## reaction IrCp(CO)2* → IrCp(CO)* + CO* on Ir(111) precovered with 5.0 O per nm², surface cell area 1.61 nm²
harmonic transition-state theory on optB88-vdW//rev-vdW-DF2 results
remark: the same calculation in rev-vdW-DF2 missed its lab check on clean surfaces' barriers; an adsorbate's ring lies on the surface, and has nearly left its metal; may be too fast, as any rise to the separated fragments isn't counted
log10 of the forward rate coefficient in s⁻¹ at 200 °C: 7.5
log10 of the forward rate coefficient in s⁻¹ at 300 °C: 8.5
log10 of the forward rate coefficient in s⁻¹ at 400 °C: 9.2

## CH$_3$CH(CH$_3$)OH* → CH$_3$C(CH$_3$)OH* + H* on Ru(0001) at a DMPD precoverage of 1.3 nm⁻², 1.59 nm² cell, dmpd: 2,4-dimethylpentadienyl
harmonic transition-state theory on rev-vdW-DF2 results
remark: this method missed its lab check on clean surfaces' barriers; may be too fast, as any rise to the separated fragments isn't counted
log10 of the forward rate coefficient in s⁻¹ at 200 °C: 5.0
log10 of the forward rate coefficient in s⁻¹ at 300 °C: 6.3
log10 of the forward rate coefficient in s⁻¹ at 400 °C: 7.2